First-principles data

[r2SCAN+rVV10] BPSG (Si28B6P4O75 model, Si:B:P = 14:3:2), reaction Si-O + CH3OH → Si-OCH3 + H-O of one molecule with one Si-O bond, single site chosen for a low-energy product: bond length 1.64 Å, Si under attack bound to 4 O, departing O bound to 1 P and 1 Si with a bond angle of 137° (remark: this method missed its lab check on reaction energies; the glass is a bond-switching model): Gibbs free energy of reaction at 25 °C with each gas at 1 bar = -0.16 eV, Gibbs free energy of reaction at 400 °C with each gas at 1 bar = 0.48 eV, Gibbs free energy of reaction at 900 °C with each gas at 1 bar = 1.30 eV
[r2SCAN+rVV10] amorphous-phase HfSiO4, reaction Si-O + CH3OH → Si-OCH3 + H-O of one molecule with one Si-O bond, attack on the Si of one SiO4 unit, at a 1.59 Å bond selected for a low-lying product, leaving O shared by 1 Si and 1 Hf at an angle of 103° (remark: this method missed its lab check on reaction energies; a learned potential made the glass; other bonds change too; the search is unsure in glasses with a metal): Gibbs free energy of reaction at 25 °C with each gas at 1 bar = -0.42 eV, Gibbs free energy of reaction at 400 °C with each gas at 1 bar = 0.28 eV, Gibbs free energy of reaction at 900 °C with each gas at 1 bar = 1.16 eV
[r2SCAN+rVV10] hydrogen-free silicon oxycarbide glass with 9 atomic percent carbon (simulated as Si42C10O64), reaction Si-C + H2S → Si-SH + H-C of one molecule with one Si-C bond, cleavage of one 2.05 Å bond chosen for a low-lying transition state, between an attacked Si bonded to 2 O and 2 C and a leaving C bonded to 4 Si at 100°, 101° and 113° to the cleaved bond (remark: this method missed its lab check on reaction energies; the glass is a bond-switching model): Gibbs free energy of reaction at 25 °C with each gas at 1 bar = 0.78 eV, Gibbs free energy of reaction at 400 °C with each gas at 1 bar = 1.44 eV, Gibbs free energy of reaction at 900 °C with each gas at 1 bar = 2.28 eV
[r2SCAN+rVV10] amorphous-phase Nb2O5, reaction Nb-O + HCl → Nb-Cl + H-O of one molecule with one Nb-O bond, attack on the Nb of an NbO6 unit at one 1.79 Å bond chosen for a low saddle point, leaving O shared by 2 Nb with a bridging angle of 144° (remark: this method missed its lab check on reaction energies; a learned potential made the glass; other bonds change too; the search is unsure in glasses with a metal; the molecule falls apart with no barrier; the attacked bond doesn't fully break): Gibbs free energy of reaction at 25 °C with each gas at 1 bar = -0.18 eV, Gibbs free energy of reaction at 400 °C with each gas at 1 bar = 0.40 eV, Gibbs free energy of reaction at 900 °C with each gas at 1 bar = 1.15 eV
[r2SCAN+rVV10] amorphous WO3, reaction W-O + HF → W-F + H-O of one molecule with one W-O bond, at one 1.93 Å bond picked as typical, with the attacked W bonded to 6 O, and the leaving O to 2 W at an angle of 109° to the bond (remark: this method missed its lab check on reaction energies; a learned potential made the glass; its cells are open ones, with large voids; the search is unsure in glasses with a metal; the attacked bond doesn't fully break): Gibbs free energy of reaction at 25 °C with each gas at 1 bar = 0.14 eV, Gibbs free energy of reaction at 400 °C with each gas at 1 bar = 0.71 eV, Gibbs free energy of reaction at 900 °C with each gas at 1 bar = 1.45 eV
[r2SCAN+rVV10] amorphous-phase SnO2, reaction Sn-O + HBr → Sn-Br + H-O of one molecule with one Sn-O bond, one bond chosen for a low-lying TS, d(Sn–O) = 2.23 Å, ∠Sn–O–Sn = 99° and 147° from this bond, 6 O on the attacked Sn, 3 Sn on the leaving O (remark: this method missed its lab check on reaction energies; a learned potential made the glass; other bonds change too; the search is unsure in glasses with a metal; the molecule splits at another bond first; the energy may include a settling of the glass): Gibbs free energy of reaction at 25 °C with each gas at 1 bar = 1.21 eV, Gibbs free energy of reaction at 400 °C with each gas at 1 bar = 1.82 eV, Gibbs free energy of reaction at 900 °C with each gas at 1 bar = 2.62 eV
[r2SCAN+rVV10] phosphosilicate glass with one P to eight Si (modelled as Si32P4O74), reaction Si-O + H2S → Si-SH + H-O of one molecule with one Si-O bond, at one 1.62 Å bond picked as typical, with the attacked Si bonded to 4 O, and the leaving O to 2 Si at an angle of 148° to the bond (remark: this method missed its lab check on reaction energies; the glass is a bond-switching model): Gibbs free energy of reaction at 25 °C with each gas at 1 bar = 2.01 eV, Gibbs free energy of reaction at 400 °C with each gas at 1 bar = 2.64 eV, Gibbs free energy of reaction at 900 °C with each gas at 1 bar = 3.44 eV
[r2SCAN+rVV10] amorphous-phase Hf2Si2O5N2, reaction Hf-O + H2 → Hf-H + H-O of one molecule with one Hf-O bond, at one 2.11 Å bond picked for a low product, with the attacked Hf bonded to 4 O and 2 N, and the leaving O to 3 Hf at angles of 91° and 122° to the bond (remark: this method missed its lab check on reaction energies; a learned potential made the glass; other bonds change too; the search is unsure in glasses with a metal): Gibbs free energy of reaction at 25 °C with each gas at 1 bar = 0.26 eV, Gibbs free energy of reaction at 400 °C with each gas at 1 bar = 0.77 eV, Gibbs free energy of reaction at 900 °C with each gas at 1 bar = 1.46 eV